DFT results

According to r2SCAN+rVV10, Sn2Al2Se5 (C2/m) has a field gradient Vzz (Al) of -2.61 ×10²¹ V/m², a field gradient's asymmetry (Al) of 0.19, a quadrupole coupling size (Al) of 9.24 MHz, a highest NQR line (Al) of 2.75 MHz, a field gradient Vzz (Sn) of -2.43 ×10²¹ V/m² and a field gradient's asymmetry (Sn) of 0.42.
At the r²SCAN level, AlCuPdHf (F-43m) shows a mean Bader basin volume (Hf) of 13.3 Å³, a mean Bader basin volume (Pd) of 22.4 Å³, a mean Bader basin volume (Cu) of 16.1 Å³ and a mean Bader basin volume (Al) of 10.3 Å³.